Ti2NbRu3, (110)-oriented film, about 9 Å thick ({110} on the underlying cubic axes), with Ir for the outermost Ru by vdW-DF3-opt1 → work function 4.64 eV
(001) tetragonal Pd4Te surface in P-42_1c, 14.4 Å film by DFT-HSE06 → work function 4.86 eV
monoclinic TiSTe in P2/m, two-dimensional crystal, 4 layers by DFT (LDA) → work function 5.36 eV
(11-20) rhombohedral FeCo2Ni4 surface in R3m, 4.9 Å film by DFT-r2SCAN → work function 4.41 eV
HfZrS2Te2, neutral hafnium-on-tellurium antisite defect (Hf_Te) (next to 1 Hf and 2 Zr) in a sheet, 36-atom cell by r²SCAN+rVV10 (remark: doubtful) → work function 4.58 eV
(110) monoclinic BaSr3Cu2 surface in C2/m, 4.2 Å film by DFT-r2SCAN → work function 2.47 eV
(010) triclinic Pt7Cu4 surface in P-1, 9.2 Å film by vdW-DF-cx → work function 5.16 eV
ScPtSn, (110)-oriented film, about 9 Å thick, with Pd for the outermost Pt by DFT-r2SCAN → work function 3.85 eV
(100) monoclinic MnPt2Cu6 surface in C2/m, 10.5 Å film by DFT (LDA) (remark: not the ground state) → work function 4.50 eV
(110) orthorhombic VSnS4 surface in Imma, 9.8 Å film by DFT-HSE06 (remark: doubtful) → work function 5.83 eV
(100) tetragonal PdNiP surface in P4/nmm, 7.1 Å film by DFT-HSE06 → work function 5.15 eV
(10-10) hexagonal Sr6SiSn2 surface in P-62m, 14.9 Å film by DFT (LDA) → work function 1.15 eV
(110) tetragonal Ta4Ru5Zn surface in P4/mmm, 6.7 Å film by r²SCAN+SOC → work function 4.74 eV
(11-20) trigonal La2Au6Al surface in P-3m1, 9.4 Å film by DFT-r2SCAN → work function 4.17 eV
(100) orthorhombic MoPd2 surface in Cmcm, 8.2 Å film by DFT-HSE06 → work function 4.97 eV
(110) cubic YAuCuIn surface in F-43m, 4.8 Å film by rMS-RPBEl → work function 3.56 eV
LaIr4Ge6, (001)-oriented film, about 9 Å thick (on the ordered crystal's own axes), with Pb for the outermost Ge by rev-vdW-DF2 → work function 4.10 eV
(10-11) trigonal Pd4Cu3Al2 surface in P-3m1, 9.9 Å film by DFT-PBEsol → work function 4.60 eV
(101) tetragonal Ba2Ag surface in I4/mmm, 11.7 Å film by PBEsol+D3(BJ) → work function 2.37 eV
TiZrTaSe6, two-dimensional crystal by WC → work function 5.14 eV
(010) orthorhombic BaAg5Ga2 surface in Immm, 7.5 Å film by WC → work function 3.29 eV
(11-20) hexagonal ZrIrAs surface in P-6m2, 8.7 Å film by DFT-PBEsol → work function 4.15 eV
(010) orthorhombic YPtAg surface in Cmcm, 19.0 Å film by DFT-HSE06 → work function 2.62 eV
KBaBi, (11-20)-oriented film, about 12 Å thick, with Au for the outermost K by N12-SX → work function 2.87 eV